First-principles data

Crystal & Symmetry & System & Theory & Lowest Γ-point phonon frequency excluding acoustic modes (imaginary reported as negative) [cm^-1] \\
\hline
layered LiCoO₂ & R3̄m & - & GGA-PBEsol & 247.1 \\
MoSSe & - & two-dimensional (2D) nanosheet, both in-plane lattice constants changed by +1% & CHGNet 0.3.0 (machine-learned potential) & 150.5 \\
Na₂Cd₃Te₄ & P4̄3m & - & AM05 & 36.73 \\
hexagonal close-packed Ti & - & - & GGA-PBE & 132.3 \\
4H-SiC & P63mc & at 10 GPa & PBEsol+D3(BJ) & 186.9 \\
rutile GeO₂ & P4₂/mnm & - & PBEsol+D3(BJ) & 135.3 \\
GeBi2Te4 & - & sheet, +1.6% biaxial strain in its plane & DFT-LDA & 31.40 \\
HfTi₂NbO₈ & Cmmm & - & CHGNet 0.3.0 (machine-learned potential) & 55.11 \\